According to r2SCAN, a neutral Hf-on-Ba antisite in Ba2HfFeO6 (Fm-3m) (30-atom cell, from the pure elements) (remark: doubtful) has a ΔE$_{f}$ of -2.22 eV.